First-principles data

## Mn4FeGa (space group C2/m, #12)
PET-OMat-S (machine-learned potential) results
average volume per atom: 12 Å3/atom